DFT results

monoclinic NaOH (P21/m), F substituting for O, under +0.75% of biaxial strain in the (010) plane, 12.5% F by revPBE -> net μ_spin per cell 1 Bohr magnetons, max. atomic spin moment ms 0.555 Bohr magnetons
2H-WSe2, Br_Se defect, biaxial ε∥ = +1% on (0001), 6.25% Br by r²SCAN+rVV10 (remark: doubtful) -> net μ_spin per cell 0.125 Bohr magnetons, max. atomic spin moment ms 0.038 Bohr magnetons
rock-salt LiCl (Fm-3m), Zn_Li defect, substitution level 1/27 by LDA -> net μ_spin per cell 0.993 Bohr magnetons, max. atomic spin moment ms 0.418 Bohr magnetons
alpha-MgCl2 (R-3m), neutral Vac_Cl defect, simulation box of 36 atoms by LAK -> net μ_spin per cell 1 Bohr magnetons, max. atomic spin moment ms 0.035 Bohr magnetons
PdSeO4 (C2/c), Ag_Pd defect, 25% Ag doping by PBEsol -> net μ_spin per cell 1 Bohr magnetons, max. atomic spin moment ms 0.375 Bohr magnetons
lithium niobium osmium oxide (Li2NbOsO6) (R-3), Bi_Nb defect, substitution level 1/4 by PBEsol (remark: doubtful) -> net μ_spin per cell 2.626 Bohr magnetons, max. atomic spin moment ms 0.539 Bohr magnetons
ordered Mo0.5W0.5O3 (P4mm), neutral Vac_W defect, simulation box of 32 atoms by PBE (remark: doubtful) -> net μ_spin per cell 3.984 Bohr magnetons, max. atomic spin moment ms 1.745 Bohr magnetons
willemite-II Si3N4, neutral Vac_N defect, simulation box of 28 atoms by PBE -> net μ_spin per cell 1 Bohr magnetons, max. atomic spin moment ms 0.045 Bohr magnetons
AlGaP2 (P-4m2), Fe substituting for Al, 25% Fe by PBE -> net μ_spin per cell 1.096 Bohr magnetons, max. atomic spin moment ms 0.933 Bohr magnetons
Cs2Ge2Br3I3 (Cm), neutral Br vacancy (next to 1 Ge), 30-atom cell by PBEsol (remark: doubtful) -> net μ_spin per cell 0.317 Bohr magnetons, max. atomic spin moment ms 0.027 Bohr magnetons
BiScSTe2, Zn_Sc defect in a sheet, 25% Zn doping by PBEsol (remark: doubtful: the moment doesn't fit the electron count, so bands are partly filled on this k-mesh) -> net μ_spin per cell 0.556 Bohr magnetons, max. atomic spin moment ms 0.057 Bohr magnetons
potassium iron selenide (KFeSe2) (C2/c), neutral Vac_Se defect, simulation box of 32 atoms by PBEsol -> net μ_spin per cell 0.000 Bohr magnetons, max. atomic spin moment ms 2.747 Bohr magnetons